| Formula | Symmetry | Theory | Remark | Bulk modulus [GPa] |
|---|---|---|---|---|
| Sc2NiAs | Amm2 | DFT (PBEsol) | - | 112 |
| Ba3CaFe2O9 | P-3m1 | MACE-MPA-0 (machine-learned potential) | not the ground state | 89 |
| YIn2Ga2N5 | Imm2 | DFT (PBEsol) | - | 146 |
| Zr2AuAg | I4/mmm | DFT (PBEsol) | - | 130 |
| Rh3CuGa2 | P-3m1 | DFT (PBEsol) | - | 218 |
| CSi9 | I-4 | PET-OMAD-S (machine-learned potential) | - | 105 |
| PtZnSi | F-43m | SG4 | - | 157 |
| Ir4Cd4AlB | C2/m | PET-OMAD-S (machine-learned potential) | - | 155 |
| CuGa3P2Se2 | P-4m2 | MACE-MPA-0 (machine-learned potential) | - | 68 |
| TiAlCo4 | F-43m | DFT (PBEsol) | - | 177 |
| In2GaBSbP3 | Pmm2 | PET-OMAD-S (machine-learned potential) | - | 73 |
| RbAgZnO2 | I4mm | N12 | - | 38 |
| CaTi2O5 | C2 | rigid-ion Morse (force field) | - | 131 |
| BaPt3B2 | P6/mmm | PET-MAD-S 1.6 (machine-learned potential) | - | 167 |
| Ti2ZnIn | P4/mmm | PET-MAD-S 1.6 (machine-learned potential) | - | 100 |
| Ga2AlPSb2 | P3m1 | PET-OMat-S (machine-learned potential) | - | 52 |
| Sr3ZnMg3Si2 | P-62m | MACE-MPA-0 (machine-learned potential) | - | 41 |
| AuCdCuZn | F-43m | PET-OMat-S (machine-learned potential) | - | 103 |
| Hf2NbCN2 | Imm2 | DFT (PBEsol) | - | 281 |
| BeHgZn2Te4 | I-4 | DFT (PBEsol) | - | 50 |
| Hf2Ti2C3 | I4/mmm | DFT (PBEsol) | - | 207 |
| HfSn4S3Se7 | P3m1 | rVV10 | - | 35 |
| W4Cu | I4/mmm | DFT (PBEsol) | - | 285 |
| Sn3GeSi6 | R3m | GFN1-xTB (tight binding) | - | 68 |
| TlPS2Se2 | C2 | DFT (PBEsol) | - | 19 |
| ZrAg2Au | I4/mmm | DFT (PBEsol) | - | 143 |
| KTlS5 | Cm | DFT (PBEsol) | - | 12 |
| Hf2GaN | P63/mmc | HISS | - | 181 |
| CuCd2GaTe4 | I-4 | PET-MAD-S 1.6 (machine-learned potential) | - | 44 |
| Ba4Tl3InP4 | Cm | PET-OMat-S (machine-learned potential) | - | 31 |
| KIrSe2 | R-3m | DFT (PBEsol) | - | 62 |
| YIrCoSi2 | I-4m2 | PET-OMat-S (machine-learned potential) | - | 158 |